* Heusler Ru<sub>2</sub>MnSi (space group Fm-3m): r²SCAN average Bader volume per Ru atom 15.5 Å^3, average Bader volume per Mn atom 9.1 Å^3, average Bader volume per Si atom 10.8 Å^3
* Y<sub>2</sub>NiSn (space group P2<sub>1</sub>/m): r²SCAN average Bader volume per Y atom 17.4 Å^3, average Bader volume per Ni atom 25.6 Å^3, average Bader volume per Sn atom 36.0 Å^3